InLiO2 (I4_1/amd, tetragonal) by r²SCAN+rVV10 → ρ_calc 5.94 g/cm3, energy above the lowest-energy combination of other phases -44 meV/atom, atomization energy per atom 4.49 eV/atom
marcasite-type RuSb2 by r2SCAN → ρ_calc 8.87 g/cm3, energy above the lowest-energy combination of other phases -139 meV/atom, atomization energy per atom 4.08 eV/atom [measured: density 9.063 g/cm³ (loellingite, 298 K)]
Fe7RhSe16 (R-3) by r2SCAN → ρ_calc 7.50 g/cm3, energy above the lowest-energy combination of other phases 58 meV/atom, atomization energy per atom 3.57 eV/atom, density of states at the Fermi energy 0.19 per eV per atom
CdRh2La2 (P4/mbm, tetragonal) by r2SCAN → ρ_calc 8.49 g/cm3, energy above the lowest-energy combination of other phases 51 meV/atom, atomization energy per atom 4.63 eV/atom, density of states at the Fermi energy 0.66 per eV per atom
Al2IrGd (Cmcm, orthorhombic) by r2SCAN → ρ_calc 8.69 g/cm3, energy above the lowest-energy combination of other phases 22 meV/atom, atomization energy per atom 5.47 eV/atom, density of states at the Fermi energy 0.44 per eV per atom
Hg27S26Cl (F-43m, cubic) by HSE06 → ρ_calc 7.35 g/cm3, energy above the lowest-energy combination of other phases 9 meV/atom
In2IrNd (Cmcm, orthorhombic) by r2SCAN → ρ_calc 10.32 g/cm3, energy above the lowest-energy combination of other phases -9 meV/atom, density of states at the Fermi energy 0.61 per eV per atom
Tc4Ti3U (Pmmm, orthorhombic) by r2SCAN → ρ_calc 10.22 g/cm3, energy above the lowest-energy combination of other phases 50 meV/atom, atomization energy per atom 6.04 eV/atom, density of states at the Fermi energy 0.82 per eV per atom
Sr (Pm-3m, cubic), non-spin-polarized by r²SCAN+rVV10 → ρ_calc 2.55 g/cm3, atomization energy per atom 1.90 eV/atom, density of states at the Fermi energy 1.50 per eV per atom [measured: Sr (Fm-3m): density 2.54 g/cm³ (at STP), cohesive energy 39 kcal/mol (0 K, sublimation energy)]
ScAgSe2 (P-3m1, trigonal) by r²SCAN+rVV10 → ρ_calc 6.02 g/cm3, energy above the lowest-energy combination of other phases -4 meV/atom, atomization energy per atom 4.48 eV/atom [measured: ScAgSe2 (orthorhombic, AgErSe2 type, P212121): density 5.33 g/cm³ (X-ray density)]
SrCaSn2 (Pmma) by r2SCAN → ρ_calc 4.63 g/cm3, energy above the lowest-energy combination of other phases 16 meV/atom, atomization energy per atom 3.36 eV/atom, density of states at the Fermi energy 0.41 per eV per atom
BiRu2O6 (P-31m) by r2SCAN → ρ_calc 7.31 g/cm3, energy above the lowest-energy combination of other phases 28 meV/atom, atomization energy per atom 4.71 eV/atom
Li3OCl (Pm-3m) by r²SCAN+rVV10 → ρ_calc 2.13 g/cm3, energy above the lowest-energy combination of other phases 24 meV/atom, atomization energy per atom 3.83 eV/atom
La2I2Cl (R-3m) by r²SCAN+rVV10 → ρ_calc 5.56 g/cm3, energy above the lowest-energy combination of other phases 33 meV/atom, atomization energy per atom 4.29 eV/atom, density of states at the Fermi energy 0.49 per eV per atom
TiPrSbO6 (P312, trigonal) by r2SCAN → ρ_calc 5.58 g/cm3, energy above the lowest-energy combination of other phases -3 meV/atom
AlRh2Si2 (P-3m1, trigonal) by r2SCAN → ρ_calc 6.69 g/cm3, energy above the lowest-energy combination of other phases 86 meV/atom, atomization energy per atom 5.48 eV/atom, density of states at the Fermi energy 0.25 per eV per atom
Rh2LiAs (Fm-3m, cubic) by r2SCAN → ρ_calc 9.41 g/cm3, energy above the lowest-energy combination of other phases -36 meV/atom, atomization energy per atom 4.40 eV/atom, density of states at the Fermi energy 0.35 per eV per atom
Ru3Ge (P4/mmm) by r2SCAN → ρ_calc 11.43 g/cm3, energy above the lowest-energy combination of other phases 165 meV/atom, atomization energy per atom 5.65 eV/atom, density of states at the Fermi energy 0.62 per eV per atom
defect chalcopyrite ZnGa2Se4 (I-4) by r²SCAN+rVV10 → ρ_calc 5.21 g/cm3, energy above the lowest-energy combination of other phases -28 meV/atom, atomization energy per atom 3.41 eV/atom [measured: density 5.21 g/cm³ (defect chalcopyrite, structure type marked uncertain)]
SnPd2Sb (P-6m2, hexagonal) by r2SCAN → ρ_calc 9.25 g/cm3, energy above the lowest-energy combination of other phases -5 meV/atom, atomization energy per atom 3.95 eV/atom, density of states at the Fermi energy 0.35 per eV per atom
BePd6Ca2 (Fm-3m, cubic) by r2SCAN → ρ_calc 8.18 g/cm3, energy above the lowest-energy combination of other phases -12 meV/atom, atomization energy per atom 4.27 eV/atom, density of states at the Fermi energy 0.26 per eV per atom
Al2Fe3Si4 (Cmcm, orthorhombic) by r2SCAN → ρ_calc 5.06 g/cm3, energy above the lowest-energy combination of other phases 26 meV/atom, atomization energy per atom 4.68 eV/atom, density of states at the Fermi energy 0.17 per eV per atom
Cd3As2 (Ia-3, cubic) by r²SCAN+rVV10 → ρ_calc 6.34 g/cm3, energy above the lowest-energy combination of other phases 13 meV/atom, atomization energy per atom 2.16 eV/atom, density of states at the Fermi energy 0.00 per eV per atom [measured: Cd3As2 (tetragonal, I41/acd): density 6.25 g/cm³]
TaSe (P-6m2) by r2SCAN → ρ_calc 12.31 g/cm3, energy above the lowest-energy combination of other phases 418 meV/atom, atomization energy per atom 5.54 eV/atom, density of states at the Fermi energy 0.67 per eV per atom